DFT results

Crystal & Symmetry & System & Method & Remark & Top optical phonon [cm⁻¹] \\
\hline
TaWMo$_{2}$S$_{8}$ & P3m1 & under biaxial strain of +1.5% in the (0001) plane & GFN1-xTB (tight binding) & doubtful: it relaxed to a cell whose proportions differ from the given one's by over 8%; without LO-TO splitting & 429 \\